Computed values

Task: estimate the hybrid DFT (HSE06) result for cubic PbGa2O4 (space group #227).
Answer: formation enthalpy -1.5 eV per atom

Task: estimate the DFT-PBEsol result for orthorhombic Mo3Ga4 (space group #71).
Answer: formation enthalpy 0.0 eV per atom

Q: What does MACE-MPA-0 (machine-learned potential) give for monoclinic ordered Cs0.5Rb1.5AgP0.5As0.5 (space group #6)?
A: The formation enthalpy is -0.3 eV per atom.

Q: What does DFT-PBEsol give for orthorhombic ordered Mg0.25Zn0.25Cd0.5O (space group #47)?
A: The formation enthalpy is -1.5 eV per atom.

Task: estimate the PET-OMat-S (machine-learned potential) result for monoclinic ordered SrTe1.5Se1.5 (space group #8).
Answer: formation enthalpy -0.9 eV per atom

Task: estimate the DFT (r2SCAN) result for orthorhombic ordered Mg0.4Cd0.6S0.6Se0.4 (space group #44).
Answer: formation enthalpy -1.1 eV per atom

When AgCl (Fm-3m) is measured, the formation enthalpy is -127 kJ/mol (298.15 K).
Task: estimate the DFT (r2SCAN) result for rhombohedral AgCl (space group #160).
Answer: formation enthalpy -0.6 eV per atom

Task: estimate the r2SCAN+rVV10 result for Ba2NiO4 (space group I4/mmm).
Answer: formation enthalpy -2.2 eV per atom

Q: What does rev-vdW-DF2 give for In2SeS4 (space group C2/m)?
A: The formation enthalpy is -0.4 eV per atom.

Q: What does DFT (LDA) give for triclinic ordered Hf0.5Ti0.5Nb0.5Ta0.5C2 (space group #2) (remark: doubtful: it includes the strain energy of another functional's geometry)?
A: The formation enthalpy is -0.9 eV per atom.

Q: What does hybrid DFT (HSE06) give for rhombohedral ordered Ta0.875Nb0.125C (space group #166)?
A: The formation enthalpy is -0.7 eV per atom.

Q: What does DFT-PBEsol give for tetragonal Ag5Cu4 (space group #139)?
A: The formation enthalpy is 0.0 eV per atom.